First-principles data

According to N12, In3Al4SbAs6 in Cm has a ΔEf of -0.20 eV per atom.
At the PET-OMAD-S (machine-learned potential) level, LaAuZn3 in I4mm shows a ΔEf of -0.42 eV per atom.
According to HSE06, TiSnTaSe6 in P3m1 (remark: doubtful: it includes the strain energy of another functional's geometry) has a ΔEf of -0.82 eV per atom.
At the PET-OMAD-S (machine-learned potential) level, Lu5ScBi3Te3 in Cm shows a ΔEf of -0.88 eV per atom.
According to PBEsol, CaZnAsN in P4/nmm has a ΔEf of -0.40 eV per atom.
At the r2SCAN+D3(BJ)+SOC level, Sc2Au2C in R-3m (remark: doubtful: it includes the strain energy of another functional's geometry) shows a ΔEf of -0.62 eV per atom.
According to mBEEF, In2Au2Pd in P-3m1 has a ΔEf of -0.33 eV per atom.
According to HSE06, CsMgZn3Bi3 in Pmm2 has a ΔEf of -0.21 eV per atom.